DFT results

We ran RPBE//rev-vdW-DF2 on CHCHCHCHC* → CHCHCHC* + CH* on Ru/Si-terminated RuSi(110) with the CsCl structure (remark: not checked against measurements; the surface itself rearranges) and found that its reaction energy with each species adsorbed separately is 1.12 eV.
We ran r2SCAN+rVV10//rev-vdW-DF2 on SiH₂I adsorbed on (112)-oriented, Si-terminated tetragonal MoSi₂ after prior adsorption of 12.1 O atoms/nm² (1.24 nm² cell) (remark: the same calculation in rev-vdW-DF2 missed its lab check on clean surfaces; the surface itself rearranges; the layer has a lower arrangement that the search missed; may include a further rebuilding of the surface) and found that its formation energy E_f with respect to gaseous SiH₄, HI and H₂ is -1.19 eV and its adsorption energy difference from the bare surface (positive if weaker) is 0.63 eV.
We ran DD-r2SCAN on As_O in monoclinic gallium oxide (on the O site with 3 Ga neighbours at a mean 1.87 Å, net spin 0 μB at charge +1 and 1 μB at charge 0, in a metastable form at charge 0) (remark: one charge is never the lowest (negative U); the host also self-traps holes; such values missed their lab check) and found that its vertical PL energy, valence band hole captured by the defect at q = 0 is 2.41 eV.
We ran ωB97M-V/C-PCM//B3LYP-D4 on Si–O bond cleavage in SiH₂(OH)–OSiH₃ (HSQ cluster model) by HF₂⁻ in aqueous solution (3 further explicit waters, etchant at 1 mol/L, associative path) (remark: this method missed its lab check) and found that its G_rel of the reactant complex (RC) at 25 °C, with the infinitely separated reactants set to zero is 26.9 kJ mol⁻¹, its Gibbs free energy of the first transition state (Si-F bond formation) relative to the separated reactants at 25 °C is 43.9 kJ mol⁻¹, its Gibbs free energy change for forming the intermediate adduct from the separated reactants at 25 °C is 23.3 kJ mol⁻¹ and its product-complex free energy at 25 °C, referenced to the free reactants is 4.2 kJ mol⁻¹.
We ran r2SCAN on monoclinic ZrO₂, space group P21/c, doped with lutetium (12.5% of cation sites) and containing 3.12% compensating oxygen vacancies (stress-free, one quasi-random Zr28Lu4O62 cell) (remark: not checked against measurements) and found that its smallest pseudocubic lattice constant is 5.188 angstrom, its pseudocubic lattice parameter bpc, with apc ≤ bpc ≤ cpc is 5.241 angstrom and its longest pseudocubic lattice constant is 5.333 angstrom.
We ran ωB97M-V/SMD//B3LYP-D4 on OH⁻ attack on the phosphosilicate glass (PSG) model cluster PO(OH)₂-OSi(OH)₃ in water with rupture of the P–O bond (3 further explicit waters, etchant at 1 mol/L, direct path with no adduct) (remark: this method missed its lab check) and found that its ΔEel(separated reactants → reactant complex) is -179.7 kJ mol⁻¹, its electronic energy of the transition state relative to the separated reactants (P-O forms, P-O breaks and H transfer) is -43.1 kJ/mol and its relative electronic energy of the product complex (separated reactants set to zero) is -177.2 kJ mol⁻¹.
We ran PBE0-D3(BJ)//ωB97X-D3(BJ) on the gas-phase dissociative electron attachment e⁻ + ZnMe(NCO) → ZnMe + NCO⁻ (remark: not checked against measurements) and found that its Eth (thermochemical, 0 K) is 1.11 eV.
We ran scalar-relativistic CCSD(T) on an isolated pair of neutral Sc and Cs atoms (lowest electronic state found, head-on collision, by centre-of-mass energy) (remark: not checked against measurements) and found that its closest-approach distance at 1 eV is 2.604 angstrom, its closest-approach distance at 3 eV is 2.223 angstrom, its closest-approach distance at 10 eV is 1.860 angstrom, its closest-approach distance at 30 eV is 1.530 angstrom, its closest-approach distance at 100 eV is 1.174 angstrom and its closest-approach distance at 300 eV is 0.884 angstrom.
We ran HSE06 ΔSCF on r2SCAN+rVV10 geometries on a Ru atom (in C8H8O2Ru; bonded to 6 C, and to O of the surface) of the adsorbed product of the step Ru(chd)(CO)3 → Ru(chd)(CO)2* + CO (chd = 1,3-cyclohexadiene) on α-cristobalite SiO₂(101) slab with single (Q3) silanols at a coverage of 4.9 nm⁻² (coverage 0.61 per nm²) (remark: its lab check passed, but had no case like this; its calibration, in a metal, may not carry over; the product may have lower forms; less sure for a transition metal in a compound) and found that its Ru 3d5/2 binding energy (referenced to the vacuum level of the adsorbate-free surface, calibrated to one measured line) is 286.34 eV.
We ran HSE06 (partly with r2SCAN force constants) + T-matrix and Boltzmann transport on Li_Ga in wurtzite gallium nitride (charge -2, no free-carrier scattering, 1e20 defects/cm³, averaged over directions) (remark: the same calculation in r2SCAN missed its lab check on dopants that give free carriers) and found that its lattice thermal conductivity at 300 K with defect scattering from the mass difference only is 167 W/m·K.
We ran HSE06 on an O vacancy near the interface of amorphous SiO2 on amorphous InGaZnO4 (model 2) (3.0 Å into the amorphous SiO2 from interface 2, at a site bonded to 2 Si) (remark: one site in one model; shallow levels aren't counted) and found that its equilibrium charge state over the entire bandgap of amorphous InGaZnO₄ is 2 e.
We ran r2SCAN+rVV10 on the reaction Hf(NMe2)4 → Hf(NMe2)3* + NMe2* (dissociative adsorption) on unpassivated monoclinic ZrO₂(1̄11) surface (1.33 nm² cell) and found that its new Hf-O bond length in the product is 1.91 angstrom and its new N-Zr bond length in the product is 2.11 angstrom.
We ran ωB97X-D3(BJ) on the entrance-channel complex of the gas-phase WCl₅ + CH₃ → WCl₄ + CH₃Cl abstraction (triplet) and found that its length of the W–Cl bond that is cleaved in the reaction is 2.29 angstrom, its W-Cl MBO (bond broken on reaction) is 1.13, its separation of the carbon and chlorine atoms between which the reaction forms a bond is 3.13 angstrom and its Mayer bond order of the C–Cl bond formed in the reaction is 0.00.
We ran r2SCAN+rVV10//rev-vdW-DF2 on the reaction Ti(CH2)(CH3)Cp2* → Ti(CH3)Cp2* + CH2* on Al-terminated Al3Ti(110) (remark: the same calculation in rev-vdW-DF2 missed its lab check; may include the slab's own magnetism; no saddle was found on the path) and found that its forward barrier on the proposed reaction coordinate, measured from the adsorbed reactant is 0.53 eV.
When V on Al's site in zinc-blende AlAs in F-43m (neutral, 2 unpaired electrons, 1e20 defects/cm³) is calculated with r2SCAN + T-matrix and Boltzmann transport (remark: this method missed its lab check; leaves out scattering by the defect's spin or reorientation), the lattice thermal conductivity at 300 K with defect scattering from the mass difference only is 80.8 W/m·K and the phonon thermal conductivity at 300 K with defect-induced force-constant changes but no mass difference is 64.9 W/m·K.
When butanal adsorbed on hydroxylated α-Al2O3(0001), with 15.3 bridging OH per nm² (coverage 0.73 per nm², intact) is calculated with rev-vdW-DF2//r2SCAN+rVV10 (remark: not checked against measurements), the adsorption energy (negative if bound) is -0.64 eV.
When interstitial vanadium inside the layer in free-standing monolayer 2H-MoSe2 is calculated with dielectric-dependent range-separated hybrid r2SCAN, the highest thermodynamically stable charge state is 1 e and the lowest thermodynamically stable charge state is -1 e.
We ran HISS on an O vacancy near the SiO₂/Si₃N₄ interface (1.5 Å into the amorphous SiO2 from interface 1, at a site bonded to 2 Si, Fermi level at the VBM of amorphous Si3N4, against O2 molecules) (remark: one site in one model; not converged with the cell's size; not checked against measurements) and found that its defect formation energy E_f for q = +2 is 4.39 eV.
We ran r2SCAN + Boltzmann transport with a constant mean free path on RhNiP in P6̄2m (r2SCAN structure) (remark: not checked against measurements) and found that its [ρ(B) − ρ(0)]/ρ(0) (orbital, B ⊥ J, mean of three axes, Bλ = 100 T nm) is 0.96 %, its [ρ(B) − ρ(0)]/ρ(0) (orbital, B ⊥ J, mean of three axes, Bλ = 1000 T nm) is 41 %, its orbital Δρ∥/ρ0 averaged over three axes at Bℓ = 100 T·nm is 0.19 % and its orbital Δρ∥/ρ0 averaged over three axes at Bℓ = 1000 T·nm is 4.7 %.
When the gas-phase dissociative electron attachment e⁻ + InF2 → InF⁻ + F is calculated with ωB97M-V//ωB97X-D3(BJ) (remark: not checked against measurements), the Eth (thermochemical, 0 K) is 2.37 eV.
We ran PBE0-D3(BJ)//ωB97X-D3(BJ) on the dissociation of AlCl₂(OSiH₃) into AlCl(OSiH₃) and Cl in the gas phase (remark: not checked against measurements) and found that its BDE at 0 K is 4.87 eV.
When ZrO₂ with vanadium on 12.5% of its cation sites and charge-compensating vacancies on 3.12% of its cation sites, in the polar orthorhombic Pca2_1 phase (stress-free, one quasi-random Zr27V4O64 cell, single domain, axis 1 the long one and 3 along the polarization as counted from fluorite) is calculated with LDA (remark: not checked against measurements), the piezoelectric coefficient e33 is -1.76 C/m2, the piezoelectric coefficient e31 is -1.49 C/m2, the piezoelectric coefficient e32 is -2.10 C/m2, the piezoelectric coefficient e15 is -0.20 C/m2 and the piezoelectric coefficient e24 is 0.93 C/m2.
We ran optB88-vdW//r2SCAN+rVV10 on the reaction [C2H5O]* + Hf(NMe2)4 → NMe2* + [C2H5O]Hf(NMe2)3 (Hf(NMe2)4 = tetrakis(dimethylamido)hafnium) at a full inhibitor layer of ethanol (bound by EtOH → C2H5O* + ½ H2; 5.7 per nm²), less one molecule per cell, on bare Ru(0001) (1.57 nm² cell) (remark: not checked against measurements; the separated products may be too high) and found that its ΔEr for non-interacting reactants going to non-interacting products is 0.05 eV.
When V_O in a-In-Zn-O (In:Zn = 1:3) (153-atom sample no. 7) is calculated with HISS (remark: a learned potential made the glass; not checked against measurements; corrected for the glass's own relaxation), the activation energy for long-range migration out of the deepest trap site, charge +2 is 1.48 eV.